First-principles data

InGaSe2 in Cm, #8, 2D sheet, thickness of 2 layers
functional: PBE+D3(BJ)
mean NN distance: 2.537 Å
z_max − z_min of the atomic positions: 13.48 Å
average interlayer spacing: 8.181 Å

Cd3Hg2SeTe4 in I-4m2, (100) surface, 7.0 Å film
functional: DFT-PBE
mean NN distance: 2.776 Å
z_max − z_min of the slab's atomic positions: 5.111 Å
min. internuclear distance: 2.650 Å